Calculated properties

- NaBaTiBiO6 [F-43m, no. 216], at 12 GPa: PBE0 computed band gap 3.35 eV
- Cd3SSeTe [P3m1]: GGA-PBEsol G_H 14.64 GPa, Young's modulus E in the Hill approximation 40.00 GPa, elastic stiffness coefficient c11 73.26 GPa, elastic stiffness coefficient c12 39.57 GPa, elastic stiffness coefficient c13 35.28 GPa, elastic stiffness coefficient c33 80.70 GPa
- SnSi4 [Imma, no. 74]: GFN1-xTB (tight binding) volume 23.7 Å3/atom
- Y2ScAlO6 [P-6m2, no. 187], at 3 GPa: WC electron effective mass 0.87 m0
- Mn2GaAlIn2 [P4mm, no. 99]: GGA-PBEsol (remark: not the ground state) mean density of states in a window of roughly ±0.2 eV centred on E_F 0.534 states/eV per atom, spin polarisation of the electronic states near the Fermi level -38.36 %, largest on-site spin moment 2.235 μB
- IrPd3Si4 [P4mm]: r²SCAN volume 14.1 Å3/atom
- Sr3HfTi2O9 [P4/mmm]: GGA-PBE (remark: without LO-TO splitting) ω_max(Γ) 759 1/cm
- CdSnO2 [P4mm, no. 99], at 1.5 GPa: DFT-LDA volume 15.6 Å3/atom
- RuIr2Si6 [P-3m1, no. 164]: r²SCAN volume 15.2 Å3/atom
- platinum dialuminide [I4/mmm, no. 139], biaxially strained by -2% in the (001) plane: PW91 mean density of states in a window of roughly ±0.2 eV centred on E_F 0.226 states/eV per atom, mean magnitude of the group velocity on the Fermi surface 9.910 10⁵ m/s, energy relative to the unstrained structure 11.34 meV atom⁻¹, mean in-plane stress (negative in compression) -5.957 GPa
- MgPd5P [P4/mmm, no. 123]: PET-OMat-S (machine-learned potential) volume 15.4 Å3/atom
- Cs2O6IBr [Cm, no. 8], biaxially strained by -3% in the (001) plane: GW (G0W0 from PBE) computed band gap 4.85 eV